First-principles data

Formula	Symmetry	System	Theory	Remark	Anisotropic component (A∥ − A_iso)/2 of the ⁹¹Zr hyperfine tensor [MHz]
monoclinic HZO (HfZrO4)	Pc	Hf vacancy defect (Vac_Hf), polar orthorhombic phase, Hf and Zr in alternate (001) planes, charge -1, spin 1/2, about C1 symmetry, nucleus: Zr with 7 O at 2.02 to 2.42 Å, 2.42 Å from the atom with the most spin	HSE06	the state is in doubt; the isotropic part lacks core polarization	-1.61
monoclinic zirconia	P21/c	La replacing Zr (La_Zr), charge 0, spin 1/2, about C1 symmetry, nucleus: Zr with 7 O at 2.04 to 2.26 Å, 3.18 Å from the atom with the most spin	HSE06	a lower, rearranged state exists; the isotropic part lacks core polarization	0.16
α-alumina	-	Zr replacing Al (Zr_Al), charge 0, spin 1/2, about C1 symmetry, nucleus: Zr with 6 O at 1.99 to 2.19 Å, part of the defect and with the most spin	DD-PBE0 on HSE06 geometries	hardly checked against measurements for such a metal; the orbital term is left out, and may be large; the isotropic part lacks core polarization	27.5
alpha-quartz silica	P3221	defect pair of Zr replacing Si and interstitial O (Zr_Si–O_i), charge +2, spin 1, about C1 symmetry, nucleus: Zr with 5 O at 1.89 to 2.36 Å, part of the defect, 3.45 Å from the atom with the most spin	r²SCAN on HSE06 geometries	the isotropic part lacks core polarization; in a test radical the isotropic part was over 25% off the all-electron value	-0.09